Calculations on Ba3Ga4Ni4 in #217 with DFT-PBE yield an energy of formation of -0.32 eV per atom.
With DFT (r2SCAN), we obtain for AlKO4Sn in #159 an energy of formation of -2.31 eV per atom.
Calculations on VMoN2 in P-3m1 with MACE-MPA-0 (machine-learned potential) yield an energy of formation of -0.68 eV per atom.
Calculations on CuNi in #123 with WC yield an energy of formation of 0.02 eV per atom.
Calculations on GeMg2O6Zr in #25 with MACE-MPA-0+D3(BJ) (machine-learned potential) yield an energy of formation of -2.51 eV per atom.
Calculations on Hf2O6PbSr in #25 with DFT-PBEsol (remark: doubtful: it includes the strain energy of another functional's geometry) yield an energy of formation of -3.10 eV per atom.
With DFT (r2SCAN), we obtain for HfMoN4Zr2 in #12 an energy of formation of -1.63 eV per atom.
With DFT-PBEsol, we obtain for Al2AsP in #31 an energy of formation of -0.50 eV per atom.
Calculations on Mo3Se8Ti in #44 with DFT (LDA) (remark: doubtful: it includes the strain energy of another functional's geometry) yield an energy of formation of -0.77 eV per atom.
Calculations on Pd2Ir2GeSi3 in Pm with vdW-DF-cx (remark: doubtful: it includes the strain energy of another functional's geometry) yield an energy of formation of -0.58 eV per atom.
With PBE+D3(BJ), we obtain for Hf2Se5TeZr in #8 an energy of formation of -1.25 eV per atom.
Calculations on BaO2PSb in #123 with MACE-MPA-0 (machine-learned potential) yield an energy of formation of -1.24 eV per atom.